| Compound | Case | Theory | Remark | Shortest bond from adsorbate O to surface Rh [Å] | C-H bond length within the adsorbate [Å] | C-O bond length within the adsorbate [Å] |
|---|---|---|---|---|---|---|
| CH₃O(ads) on Rh(211) at a preadsorbed hfac coverage of 1.7 nm⁻² | 1.78 nm² cell, hfac: hexafluoroacetylacetonate | rev-vdW-DF2 | the layer has a lower arrangement that the search missed; the search may have missed a lower arrangement of the layer | 2.04 | 1.10 | 1.44 |